First-principles data

Within r2SCAN+rVV10, C26H20N6O12 (space group P-1) is found to have a shortest C–H bond length of 1.08 Å, a shortest H–N bond length of 1.08 Å, a shortest O–N bond length of 1.22 Å, a shortest C–O bond length of 1.24 Å and a nearest-neighbour spacing d(C–C) of 1.38 Å.